HSE06@PBE predicts that a (101) slab of tetragonal YOCl (yttrium oxychloride) [P4/nmm, no. 129] (thickness t = 9.9 Å) has an ionisation energy of 7.57 eV.

PBEsol gives a (010) slab of monoclinic ordered Ge₀.₅Si₀.₅O₂ [P2₁/c, no. 14] (thickness t = 8.6 Å) an ionisation energy of 8.43 eV.

PBE predicts that a nanosheet of monoclinic WMo₂Re₂S₁₀ [Cm, no. 8] (N = 2 layers) (remark: doubtful) has an ionisation energy of 4.63 eV.

PBEsol gives a (112̄0) slab of rhombohedral GaTaC₂ [R3m, no. 160] (thickness t = 8.6 Å) an ionisation energy of 4.30 eV.

When BaSe (cubic, Fm-3m) is measured, the ionisation energy is 4.7 eV (298 K, photoelectric threshold). PBE+D3 predicts that a (110) slab of rock-salt barium selenide (thickness t = 18.9 Å) has an ionisation energy of 3.90 eV.

PBE gives a (010) slab of orthorhombic Ta₂O₅ (tantala) [Pmmn, no. 59] (thickness t = 19.7 Å) an ionisation energy of 5.61 eV.

r2SCAN gives a (010) slab of monoclinic ordered Sc₀.₂₅In₀.₅Al₀.₂₅N [Cm, no. 8] (thickness t = 6.8 Å) an ionisation energy of 5.06 eV.

r2SCAN gives the (110) surface of Al2PAs [Pmn21] (3.4 Å film) an ionisation energy of 5.98 eV.